| Compound | Symmetry | System | Method | Remark | Result |
|---|---|---|---|---|---|
| NiPt2Y3 | P21/m | - | r2SCAN+SOC | - | density of states within about 0.4 eV of the Fermi level 0.617 states/eV per atom |
| Cl2FRb(010) surface | Cm | 6.9 Å thick film | PBEsol | - | surface energy 0.1 J/m2 |
| C5HfWZr3 | R3m | Ta at the Hf position, 1 out of 4 | optPBE-vdW | doubtful: it includes the strain energy of another functional's geometry | substitution energy 0.7 eV |
| CoPdSi4(11-20) surface | R-3m | 3.9 Å thick film | r2SCAN | - | density of states within about 0.2 eV of the Fermi level 0.375 states/eV per atom |
| BiInSb2Se6 | Cm | - | rVV10 | - | volume 28 Å³/atom |
| CaGe2NiRu | I-4m2 | neutral N at an interstitial site, 25-atom cell, μi = μi(pure element) | HSE06 | doubtful: it includes the strain energy of another functional's geometry | formation energy 0.8 eV |
| SrNb5O8 | P4/m | neutral O vacancy (site 2 of 2), 28-atom cell, from the pure elements | r2SCAN | - | formation energy 5.9 eV |
| C4TaV5 | - | (100)-cut slab, slab thickness of about 12 Å, indexed in the ordered cell, V atoms nearest the surface replaced with Nb | PBEsol | - | density of states within about 0.2 eV of the Fermi level 0.608 states/eV per atom |
| N7NbTi5Zr | Cm | Se at the N position (site 1 of 7), 1 out of 21 | MACE-MPA-0 (machine-learned potential) | - | substitution energy 3.7 eV |
| IrCu | - | (100) film, about 11 Å thick ({111} on the underlying cubic axes), with Al for the outermost Cu | PBEsol | - | density of states within about 0.2 eV of the Fermi level 0.898 states/eV per atom |
| Ta3VW2(110) surface | P4/mmm | 4.5 Å thick film | r2SCAN | - | density of states within about 0.2 eV of the Fermi level 1.213 states/eV per atom |
| Pt3AuZn4 | P4/mmm | (110) surface, 8.1 Å film | HISS | - | theoretical band gap 0.0 eV |
| InGaSTe | P-6m2 | Sb substituting for Te, 1 in 8 | PET-OMat-S+D3(BJ) (machine-learned potential) | - | substitution energy 1.1 eV |
| InO4Ta | Pnc2 | neutral Ta antisite on the In site, 24-atom cell, μi = μi(pure element) | r2SCAN | - | formation energy -0.5 eV |
| Pt3RhZn4 | P4/mmm | Pd at the Pt position (site 2 of 3), doped with 8.33% palladium | r2SCAN+SOC | - | density of states within about 0.4 eV of the Fermi level 0.236 states/eV per atom |
| AgAuInPd(100) surface | I-4m2 | 6.2 Å thick film | HSE06 | - | density of states within about 0.2 eV of the Fermi level 0.273 states/eV per atom |
| GeLaPt2 | Pnma | - | HSE06 | doubtful: it includes the strain energy of another functional's geometry | formation energy -1.2 eV/atom |
| Fe3O3S2Sr2 | Pbam | neutral Sr-site vacancy, 40-atom cell, μi = μi(pure element) | r2SCAN | doubtful: it includes the strain energy of another functional's geometry | formation energy 4.0 eV |
| orthorhombic CuO2Sr | - | - | PBEsol | - | density of states within about 0.4 eV of the Fermi level 0.176 states/eV per atom |
| Cu2Si2U(100) surface | I4/mmm | 7.8 Å thick film | r2SCAN | - | density of states within about 0.2 eV of the Fermi level 0.665 states/eV per atom; spin polarisation near the Fermi level 40.83 % |
| YbCuAs2 | P4/nmm | (100) surface, 9.7 Å film | r2SCAN | - | theoretical band gap 0.0 eV |
| HInO2 | P213 | neutral In vacancy, 64-atom cell, from the pure elements | LDA | doubtful: it includes the strain energy of another functional's geometry | formation energy 9.5 eV |
| Al3As2Sb | Pm | neutral As vacancy (site 1 of 4), 48-atom cell | DD-RSH-CAM | - | largest spin moment on one atom 0.090 μB |
| ReS4Zr | - | neutral Re antisite on the Zr site in a sheet, 36-atom cell, μi = μi(pure element) | r2SCAN | - | formation energy 2.2 eV |